HSE06 on r2SCAN geometries gives an interstitial Ir in PSG, P/Si = 0.125 (charge state +1, EF at midgap, averaged over the lowest-energy site of each cell) (remark: not checked against measurements; the glass is a bond-switching model) a solution energy relative to an isolated Ir atom of -1.74 eV.
HSE06 on r2SCAN geometries predicts that an isolated Ni atom dissolved interstitially in an amorphous Si-rich SiN:H dielectric (H atomic fraction 13%) (charge state +1, EF at midgap, averaged over the lowest-energy site of each cell) (remark: not checked against measurements; the glass is a bond-switching model; the glass settled further in some cells) has a solution energy relative to an isolated Ni atom of -2.20 eV.